Calculated properties

| crystal | system | functional | remark | minimum Ta-Rh distance from the solute [Å] | q$_{Bader}$ of the Ta solute [e] | volume of the Voronoi polyhedron around the Ta solute [Å^3] |
|---|---|---|---|---|---|---|
| Ta at the coincidence interface of Rh(111) with O-terminated α-quartz SiO2(0001) | most stable site, one solute atom per 0.81 nm², matched at 13:4 surface cells, rotated by 13.9°, SiO2 strained by -1.5% and -1.5% | r²SCAN | an idealized interface, with no sites tried inside the SiO2 | 2.34 | 2.48 | 11.2 |
| interfacial Ta in coherently matched Rh(111)/Ru(0001) | most favourable solute site, one atom per 0.75 nm² of interface, 1:1 surface-cell matching, twisted by 0°, Ru lattice strained -0.6% and -0.6% | r²SCAN | an idealized interface, with no sites tried inside the Ru | 2.68 | 1.60 | 13.8 |